When the intermediate in the aqueous cleavage of the Ge-Si bond of GeH(SiH3)(OH)-SiH3 (a cluster model of SiGe) by OH⁻ with N(CH3)4⁺ (3 further explicit waters, etchant at 1 mol/L, its parts already together, direct path with no adduct; at this point: with the bond broken and a new group on the center) is calculated with ωB97M-V/SMD//B3LYP-D4, the IAO charge on the central Ge atom is 0.99 e and the leaving Si atom charge (IAO) is -0.29 e.